1. O-vacancy–2H complex near the interface of an orthorhombic Hf0.5Zr0.5O2(100) layer on amorphous SiO2, 1.8 Å into the orthorhombic Hf0.5Zr0.5O2 from interface 1: HSE (remark: one site in one model; shallow levels aren't counted; the passivant doesn't stay bonded at the defect; the defect moves or rebonds away from this site) stable charge with the Fermi level at the VBM of orthorhombic Hf0.5Zr0.5O2 4 e, stable charge with the Fermi level at the CBM of orthorhombic Hf0.5Zr0.5O2 -2 e
2. an O vacancy with 2 La in place of Hf and Zr beside it near the interface of orthorhombic Hf0.5Zr0.5O2(100) on amorphous Al2O3, 0.0 Å into the amorphous Al2O3 from interface 1: HISS (remark: one site in one model; shallow levels aren't counted) stable charge with the Fermi level at the VBM of orthorhombic Hf0.5Zr0.5O2 0.00 e, stable charge with the Fermi level at the CBM of orthorhombic Hf0.5Zr0.5O2 -2 e